Calculated properties

interstitial O near the interface of SiO2 on the polar faces of Al0.25Ga0.75N, 2.4 Å into the Al0.25Ga0.75N from interface 2, the N face, (000-1), of Al0.25Ga0.75N against SiO2, bonded to 2 Al + 2 Ga at charge +2, bonded to 2 Al + 1 Ga at charge -2 by HSE06 hybrid DFT (remark: one site in one model; includes a wider rearrangement of the stack; not converged with the cell's size; an unsure charge correction; this method missed its lab check) -> thermodynamic charge transition level ε(0/-2) referenced to the Al0.25Ga0.75N valence band maximum 2.46 eV, energy from the 0/-2 defect transition level up to the Al0.25Ga0.75N CBM 1.26 eV, 0/-2 trap level above the valence band edge of amorphous SiO2 3.36 eV, (0/-2) charge transition level below the CBM of amorphous SiO2 4.11 eV
amorphous HfO2 with 6.7 OH per nm², etch step *Hf + *OH + HCl(g) → *Hf-Cl + H2O(g) (HCl turning OH into H2O), 1.19 nm² cell by rev-vdW-DF2//r2SCAN+rVV10 (remark: not checked against measurements; a better way to the gas may need less; one patch of a glass that a learned potential made) -> product desorption energy 1.04 eV
the aqueous cleavage of the Sn-O bond of Sn(OH)3-OIn(OH)2(H2O) (a cluster model of an oxide of In, Ga, Zn or Sn, such as IGZO or ITO) by acid hydrolysis with H3O⁺, 3 further explicit waters, etchant at 1 mol/L, hydrolysis by ωB97M-V/SMD//B3LYP-D4 (remark: this method missed its lab check; includes the metal's uptake of water; the metal may hold too few waters; forms with a further bridge, which can be much lower, were left out) -> electronic energy of the entrance-channel complex relative to the separated-reactant asymptote -199.3 kJ mol⁻¹, electronic energy of the transition state relative to the separated reactants (Sn-O breaks and H transfer) -145.4 kJ/mol, electronic energy of the exit-channel complex relative to the separated-reactant asymptote -169.6 kJ mol⁻¹
reaction ZrCp2Cl2* + AlCl2* → ZrCp2Cl* + AlCl3* on Al-terminated D023-ZrAl3(110) by harmonic transition-state theory on r2SCAN+rVV10//rev-vdW-DF2 (remark: the same calculation in rev-vdW-DF2 missed its lab check on barriers) -> log10 of the reverse reaction rate per site in s⁻¹ at unit coverages and 300 °C 9.1
zinc-blende gallium arsenide (space group F-43m, #216), N-Be pair (N_As–Be_Ga), charge state -1 by r2SCAN meta-GGA -> average net Bader charge of 3 gallium atoms at a distance of 2.5 Å from the defect centre 0.87 e, average net Bader charge of 3 arsenic atoms at a distance of 3.0 Å from the defect centre -0.86 e, average net Bader charge of 6 arsenic atoms at a distance of 4.0 Å from the defect centre -0.68 e, average net Bader charge of 5 gallium atoms at a distance of 4.2 Å from the defect centre 0.65 e, average net Bader charge of 2 arsenic atoms at a distance of 4.7 Å from the defect centre -0.68 e
InGaZnO4 in the amorphous state, Ga atom (neighbours O at 1.86, 1.90, 1.92, 1.97 and 2.19 Å; nearest metal Ga at 2.75 Å; 4.51 Å from the defect) at an O vacancy holding one H (charge 0; as H on metal; the missing O was bonded to 2 Ga and 1 Zn; nearest metals Ga at 1.7 Å, Ga at 1.8 Å, Zn at 2.0 Å, Zn at 3.8 Å and In at 3.8 Å) by HSE06 on r2SCAN geometries (remark: not checked against measurements; a learned potential made the glass; it may ionize in a larger cell; this method's Ga and In couplings were 30 to 70% too small in two measured radicals; the isotropic part lacks core polarization; this form is never the stable one in HSE06) -> isotropic hyperfine coupling a_iso of gallium-69 38.2 MHz, smallest-magnitude ⁶⁹Ga A-tensor principal value 36.6 MHz, principal value of A(⁶⁹Ga) with the second-largest magnitude 36.8 MHz, ⁶⁹Ga hyperfine principal value (largest in magnitude) 41.4 MHz
HCOOH* → CHOH* + O* on Cp-precovered Ir(111) (1.9 Cp/nm²), surface cell area 1.61 nm² by harmonic transition-state theory on optB88-vdW//rev-vdW-DF2 (remark: the same calculation in rev-vdW-DF2 missed its lab check on clean surfaces' barriers; the layer has a lower arrangement that the search missed) -> log10 of the forward rate coefficient in s⁻¹ at 200 °C 3.7, log10 of the forward rate coefficient in s⁻¹ at 300 °C 5.1, log10 of the forward rate coefficient in s⁻¹ at 400 °C 6.1, log10 of the reverse reaction rate per site in s⁻¹ at unit coverages and 300 °C 7.0
dissociation of adsorbed SiH3N(CH3)2 into adsorbed N(CH3)2 and SiH3 on the Si-terminated (112) surface of tetragonal WSi2 carrying 6.4 Br atoms per nm², surface cell area 1.24 nm² by RPBE//rev-vdW-DF2 (remark: the layer has a lower arrangement that the search missed; the surface itself rearranges; it binds differently on the clean surface) -> coverage-induced shift of the transition-state energy from its clean-surface value, both relative to the gas phase 3.16 eV
TaN (space group P-62m), cleavage on the (10-10) plane, ε-phase structure, with a stepped cut in a cell of 2.91 × 10.40 Å by PBEsol on rescaled r2SCAN geometries (remark: not checked against measurements; may be of another magnetic state; may depend on the slab's thickness) -> work of cleavage into two relaxed surfaces with the energetically most favourable structure found at the r2SCAN level 6.56 J/m^2
clean TiC(100) surface, ordered monolayer of the carboxylic acid C7H6O2 (R-COOH → RCOO* + ½ H2, R = phenyl), areal density 4.29 nm⁻², 2-molecule supercell by r2SCAN+rVV10 on rev-vdW-DF2 geometries (remark: not checked against measurements) -> energy change per molecule on reaction of the gas with the uncoated surface (negative if energy is released) -1.44 eV, work function of the bare surface 4.55 eV
OH-terminated m-ZrO2(-111) (4.5 bridging OH nm⁻²), N atom (bonded to 2 C and Hf, and to Zr of the surface; one of 2 alike) of intact adsorbed Hf(NMe2)4, adsorption density 0.75 nm⁻² by PBEsol ΔSCF on r2SCAN+rVV10 geometries (remark: its lab check passed, but had no case like this; a bond of the surface opens) -> N 1s BE (vs. E_vac of the adsorbate-free surface, one-point calibration to experiment) 402.60 eV
a single N adatom on Rh(110) by transition-state theory on PBEsol (remark: the same calculation in r2SCAN+rVV10 missed its lab check on barriers) -> single-path hopping rate in the most favourable direction at 25 °C 11000 s⁻¹, single-path hopping rate in the most favourable direction at 100 °C 720000 s⁻¹, single-path hopping rate in the most favourable direction at 250 °C 8.7e+07 s⁻¹, single-path hopping rate in the most favourable direction at 400 °C 1.2e+09 s⁻¹
Si(001)-2×1 with all other surface sites capped by H, band of the antisymmetric Ge-H stretch of GeH2 bonded to Ge and Si (one mode per cell) at the reacting site after the step Ge2H6(g) → Ge2H5* + H* (at the two atoms of one dimer (bare Si and bare Si)), cell area 2.4 nm² by rev-vdW-DF2 (remark: not checked against measurements; the product may have lower forms) -> infrared intensity per cell for polarization perpendicular to the surface 19 km/mol
alpha-Al2O3 (space group R-3c), Cd on Al's site, charge 0, spin 1/2, about C1 symmetry, nucleus: O with 3 Al at 1.87 to 2.01 Å and 1 Cd at 2.18 Å, with the most spin by HSE06 hybrid DFT -> p-orbital spin population in the atom's PAW sphere 0.262 electrons
amorphous In-Ga-Zn oxide (In:Ga:Zn = 1:3:2), Zn atom (bonded to 4 O; 3.74 Å from the defect) at interstitial H (charge -1; as a hydroxyl; nearest metals Ga at 2.3 Å, Zn at 2.4 Å, Zn at 2.7 Å, In at 2.8 Å and Ga at 2.8 Å) by r2SCAN meta-GGA (remark: not checked against measurements; a learned potential made the glass; metals trap two of the electrons, and in HSE06 such forms are almost never as stable as charge +1; includes a lasting rearrangement of the glass; without the cell's charged background, about 0.2 eV higher per unit of positive charge; with the core hole its sign may differ) -> initial-state Zn 1s core-level binding energy shift relative to the Zn average in the defect-free film 0.03 eV, ΔEB(Zn 1s, initial state) with respect to the same site in the defect-free cell 0.43 eV
ZrO2 in the tetragonal P42/nmc structure with Sc replacing 3.12% of the cations and Cl replacing 1.56% of the anions, fully relaxed Zr31ScO63Cl supercell, one special quasi-random structure by DFT-LDA (remark: the same calculation in r2SCAN+rVV10 missed its lab check) -> energy relative to the polar o-phase (Pca2_1) 29.5 meV per formula unit
β-Si3N4 (0001) surface with NH2 and NH densities of 6.0 and 6.0 nm⁻², respectively, reaction N-H* + Mn(iPr-amd)2 → N-Mn(iPr-amd)* + HiPr-amd (first ligand exchange; iPr-amd = N,N'-diisopropylacetamidinato), 1.50 nm² surface cell by ωB97M-V//r2SCAN+rVV10 (remark: r2SCAN+rVV10 missed its lab check on barriers; a higher saddle may lie on the way) -> energy barrier measured from the adsorbed state 0.53 eV, saddle-point energy relative to the separated reactants -0.75 eV, reverse barrier from the adsorbed products 0.24 eV, effective energy barrier including the desorption step (largest climb from any state to any later state) 1.39 eV
cleavage of the Si–O bond in Si(OH)F2-OH by aqueous HF, with 3 extra explicit water molecules and 1 M etchant, via an associative route other than the lowest route identified by LC-ωPBE-D3(BJ)/SMD//B3LYP-D4 (remark: this method missed its lab check; the vibrations don't confirm a saddle) -> Gibbs energy of activation at 25 °C taken as the largest increase from the reactants or any preceding minimum 42.4 kJ mol⁻¹
AlP (F-43m) with Se on 6.25% of the P sites (1.5×10²¹ cm⁻³), periodic array of neutral dopants, at the undoped r2SCAN lattice, no spin-orbit coupling by TASK on r2SCAN geometries (remark: the same calculation in HSE06 missed its lab check) -> theoretical Δ(EC − EV) on doping for the host-like band edges -0.009 eV
low quartz SiO2(0001) with 9.7 F per square nanometre plus 4.2 adsorbed HF per square nanometre, 1.44 nm² surface cell by r2SCAN+rVV10 (remark: a rebuilt layer, which a real surface needn't reach) -> N_broken (back bonds, per cell) 3
bare NiSi (010) substrate (Pnma axes, b < a, c), C atom (bonded to 3 F, and to Si of the surface) of intact adsorbed CF3, adsorption density 0.89 nm⁻² by r2SCAN ΔSCF on r2SCAN+rVV10 geometries (remark: its lab check passed, but had no case like this; the thin slab distorts; the surface is metastable, as it has a lower form; at best metastable, as a reacted form is lower) -> C 1s BE (vs. EF, one-point calibration to experiment) 290.22 eV
hafnon (hafnium silicate), vacancy-Si pair (V_Hf–Si_Hf), charge 0, spin 1, about C1 symmetry, nucleus: O with 1 Si at 1.70 Å and 1 Hf at 2.38 Å, 3.08 Å from the atom with the most spin by HSE06 hybrid DFT -> principal component of A(¹⁷O) with the smallest absolute value 44.2 MHz, principal component of A(¹⁷O) with the second-largest magnitude 45.5 MHz, principal component of A(¹⁷O) with the largest absolute value -151 MHz, A_iso^core(¹⁷O) 54.8 MHz
ZrF3-NH2 + HF reaction in water (Zr–N cleavage, cluster model of an oxidized Zr nitride surface), with 3 extra explicit water molecules and 1 M etchant, route where the new group first attaches to the metal by PBE0-D3(BJ)/SMD//B3LYP-D4 (remark: this method missed its lab check; the metal has fewer neighbors than in many solids, so may react far more easily than its film; the metal may hold too few waters; ωB97M-V's barriers on metals are below measured ones) -> Gibbs energy of activation at 25 °C taken as the largest increase from the reactants or any preceding minimum 45.9 kJ mol⁻¹, log10 of the reaction rate per bond in 1/s from the Eyring equation at 25 °C with 1 M etchant 4.7
V2N (divanadium nitride) (space group P-31m, #162), Au atom occupying a vanadium lattice site (Au_V), chemical-potential range limited by precipitation of the pure elements or by vacancies forming spontaneously, without other compounds as competing phases by RPBE on r2SCAN geometries (remark: not checked against measurements) -> defect formation energy of dissolved Au, V-rich chemical potentials, bulk Au reference 4.20 eV, defect formation energy of dissolved Au, N-rich chemical potentials, bulk Au reference 2.93 eV
surface reaction CO2(a) → CO(a) + O(a) on Mo(321) at a pre-existing CO coverage of 9.0 nm⁻², surface cell area 1.11 nm² by harmonic transition-state theory on r2SCAN+rVV10//rev-vdW-DF2 (remark: the same calculation in rev-vdW-DF2 missed its lab check on clean surfaces' barriers; the layer has a lower arrangement that the search missed; the barrier may be far too high, as the path may not begin at the reactant's lowest pose; the layer rearranges into a higher form than its reference, and a lower one may exist; the search may have missed a lower arrangement of the layer; any barrier to entering the layer is left out) -> log10 of the probability of reaction per impinging gas molecule at 300 °C, provided the layer does not block it 0.0
C_3≡C• centre near the SiO2/diamond(111) interface, 0.7 Å into the diamond from interface 1, total charge +1, reaction: C-H + H on an anion → bare C + H2 by r2SCAN + harmonic transition-state theory (remark: one path at one site in one model; only H's modes are counted; no tunnelling; not checked against measurements) -> forward kinetic isotope effect, kH/kD, at 125 °C 4.1, forward kinetic isotope effect, kH/kD, at 400 °C 2.0, kr,H/kr,D at 125 °C 1.3, kr,H/kr,D at 400 °C 1.4
the reaction Al(CH3)(Cp)* → Al(CH3)* + (Cp)* on Al-terminated Ni2Al3(10-11) by harmonic transition-state theory on RPBE//rev-vdW-DF2 -> log10 of the forward rate coefficient in s⁻¹ at 200 °C 11.3, log10 of the forward rate coefficient in s⁻¹ at 300 °C 11.7, log10 of the forward rate coefficient in s⁻¹ at 400 °C 12.0, log10 of the reverse reaction rate per site in s⁻¹ at unit coverages and 300 °C 1.2
a shorted capacitor of tetragonal (P42/nmc) HfO2 (100) between RuAl(110) electrodes, 8 cation planes thick, clamped to the polar phase's lattice, pseudocubic indices, fourfold axis in the plane along the polar phase's long axis, CsCl-type RuAl strained to fit the film, abrupt single-domain model by r2SCAN+rVV10 (remark: the same calculation in HSE06 missed its lab check; the film's middle turned polar) -> average electron Schottky barrier of the top and bottom interfaces 1.53 eV, hole barrier height averaged over both interfaces 3.45 eV
single absorbed water molecule (intact H₂O or 2 OH) in bulk amorphous In-Zn oxide, In:Zn = 2:1, at a site beside a void where it rests at charge 0 as two hydroxyls, with O bonded to In at 2.26 Å, In at 2.27 Å, In at 2.31 Å, and O bonded to Zn at 1.99 Å, In at 2.18 Å, Zn at 2.25 Å, Fermi level at the conduction band minimum, against water vapour by r2SCAN meta-GGA (remark: a learned potential made the glass; not checked against measurements, and a related check on crystals missed; without dispersion; one site in one model) -> defect formation energy, q = 0 -1.92 eV
near-interface O vacancy in Al2SiO5/GaN(0001), 1.1 Å into the amorphous Al2SiO5 from interface 2, the N face, (000-1), of GaN against Al2SiO5, total charge 0, reaction: among the atoms of the O vacancy + H2, a step that breaks Al-Si and H-H and forms Al-H, Al-H, Al-H, O-Si and Si-H by HISS (remark: one path at one site in one model; not checked against measurements) -> reaction energy -0.25 eV
single platinum adatom at a close-packed step of Ag(100) by DFT (PBEsol) (remark: the same calculation in r2SCAN+rVV10 missed its lab check on metal adatoms; the adatom is metastable, as it's lower once it enters or rearranges the surface) -> energy change on adsorbing a free atom at the step's foot (negative if bound) -5.316 eV
Ru (ruthenium) (space group Fm-3m, #225), [100] tensile test at a constant confining pressure of 4 GPa, other stresses relaxed, stress and strain measured from the hydrostatically compressed state by DFT (PBEsol) (remark: not checked against measurements; in r2SCAN an instability sets in before the peak) -> theoretical tensile strength, taken at the first true-stress peak 54.2 GPa, ε_eng at peak tensile stress 22.5 %